When brittle cleavage along a (111) sheet of Sb solutes occupying Rh lattice sites in Rh (Fm-3m) (Sb areal density 4.0 nm⁻², i.e. 1 per 4 in-plane primitive cells, uncharged cell, interlayer spacing 2.19 Å at the cut) is calculated with r²SCAN (remark: not checked against measurements), the change in the rigid work of separation per Sb atom (from the pure crystal's) is -1.39 eV, the peak traction (in rigid separation) is 28.1 GPa and the relative change in the peak traction (from the pure crystal's) is -18.6 %.